Simulation summary

Formula; Space group; Theory; Computed fundamental gap from G0W0 without electron–hole interaction [eV]
AlVO4; P3_121; G0W0 from r2SCAN, before the exciton; 6.49
CsMgCl3·6H2O; C2/c; G0W0 from r2SCAN, before the exciton; 8.54